[PBEsol ΔSCF on r2SCAN+rVV10 geometries] amorphous Al₂O₃ with 7.2 F atoms/nm², Si atom (bonded to N and 3 C) of intact adsorbed SiMe3(NMe2), surface coverage 0.90 nm⁻² (remark: its lab check passed, but had no case like this; one small patch, and a learned potential made the glass; the surface is metastable, as it has a lower form; a bond of the surface opens): Si 2p3/2 core-level binding energy (CLBE, from the surface's pre-adsorption vacuum level, aligned to one measured peak) = 107.27 eV
[PBE0-D3(BJ)//ωB97X-D3(BJ)] dissociative ionization of gaseous RhH(CO)₂ to RhH(CO)⁺ + CO + 2e⁻ by electron impact (remark: not checked against measurements): thermochemical reaction threshold ΔE(0 K) = 9.87 eV
[LDA] polar orthorhombic (Pca21) HfO₂ with Ti on 6.25% of the cation sites, in-plane lattice fixed to the polar phase's (111) plane at +2% biaxial strain, most stable orientation of this phase, one Hf₃₀Ti₂O₆₄ special quasirandom structure (remark: not checked against measurements): pseudocubic short-axis length = 4.996 Å, intermediate axis length of the pseudocubic unit cell = 5.010 Å, largest pseudocubic lattice parameter = 5.224 Å
[r2SCAN molecular dynamics] restructured amorphous Si₃N₄ with fluorine and NH, one impact of a neutral 25 eV Ar atom, incidence ⊥ surface, H 0.33 Å off the incident axis at depth 1.0 Å, N 0.78 Å off it at depth 1.8 Å, slab T = 0 K, depth from the top host atom (+ below, − above) (remark: the total energy wasn't well conserved; one trajectory, not a mean; a learned potential made the glass): E_kin,slab(t = 1.2 fs) = 0.00 eV, E_kin,slab(t = 7.1 fs) = 0.00 eV, E_kin,slab(t = 13 fs) = 0.03 eV, E_kin,slab(t = 19.1 fs) = 1.28 eV, E_kin,slab(t = 23.4 fs) = 3.66 eV, E_kin,slab(t = 26.9 fs) = 6.09 eV
[rev-vdW-DF2] CHC(C)O* dissociation into CCO* and CH* on O-precovered Rh(211) (16.9 O/nm²), supercell area of 1.07 nm² (remark: not checked against measurements; the surface itself rearranges; the layer rearranges into a higher form than its reference, and a lower one may exist; an adsorbed state may be short-lived; the layer rearranges into a lower form than its reference; the layer has a lower arrangement that the search missed; may include a further rebuilding of the surface; the layer is metastable): reaction energy relative to isolated adsorbed species, without coadsorbate interactions = -0.59 eV
[RPBE//r2SCAN+rVV10] mono-Cl-terminated Si(100)-(2×1) (one Cl bonded to each dimer atom), etch step (*Si)SiCl3 + HCl(g) → *SiH + SiCl4(g) (HCl breaking the last Si-Si back bond; once the site has reacted with 2 HCl), 1.18 nm² supercell (remark: not checked against measurements; includes the strain of a crowded layer; other bonds change too): energy change of reaction, separated reactants to products after desorption = -2.84 eV, reaction energy from the separated reactants to the adsorbed products, before desorption = -2.54 eV, energy of the desorbed gaseous product relative to its adsorbed state = -0.31 eV
[r²SCAN] amorphous 4:2:3 indium-gallium-zinc oxide, In atom (neighbours O at 2.10, 2.11, 2.18, 2.21 and 2.32 Å; nearest metal In at 3.09 Å; 2.02 Å from the defect) at an O vacancy (charge +1; the missing O was bonded to 2 In and 1 Ga; nearest metals Ga at 1.7 Å, In at 2.0 Å, In at 2.1 Å, In at 3.1 Å and Ga at 3.2 Å) (remark: a learned potential made the glass; this form is never the stable one in HSE06): s-like net spin within the atom's PAW radius = 0.021 electrons, p-projected spin density integrated over the atomic PAW sphere = 0.024 electrons, net spin of d character in the atom's projector augmented-wave sphere = 0.009 electrons
[r2SCAN with spin–orbit coupling + Boltzmann transport with a constant relaxation time] RhPb₂ (space group I4/mcm, no. 140), r²SCAN geometry (remark: the same calculation in r2SCAN missed its lab check on Hall coefficients for a constant mean free path; the mean Hall coefficient's sign depends on the scattering that is assumed): weak-field ordinary Hall coefficient at 295 K with the magnetic field along the a axis = 7.62 ×10⁻¹⁰ m³/C, low-field ordinary R_H (295 K, H ∥ c) = -0.376 ×10⁻¹⁰ m³/C, direction-averaged initial slope dρ_H/dB of the ordinary Hall resistivity at 295 K (negative if electron-like) = 4.96 ×10⁻¹⁰ m³/C